Computed values

The band of the O-H stretch of weakly hydrogen-bonded OH bonded to Si (one mode per cell) at the reacting site before the step Ta-O-H* + HfCl4 → Ta-O-HfCl3* + HCl (earlier: TaCl5 binds at O-H and loses Cl as HCl, then H2O replaces the grafted group's Cl with OH, releasing HCl (four times)) on low-cristobalite SiO2(101) (single-silanol coverage: 4.9 nm⁻²) (slab model with a cell area of 1.6 nm²) was studied in rev-vdW-DF2 (remark: not checked against measurements), where its IR band intensity per simulation cell (electric field along the surface normal) equals 16 km/mol. The band of the rock of CH3 bonded to Si (the 3rd highest in wavenumber of 3 such; one mode per cell) at the reacting site after the step SiMe3(NMe2) → SiMe3* + NMe2* on bare Si(100), with buckled dimers (p(2×2)) (1.2 nm² cell) was studied in rev-vdW-DF2 (remark: not checked against measurements; the product may have lower forms), where its IR band intensity per simulation cell (electric field along the surface normal) equals 0.0 km/mol.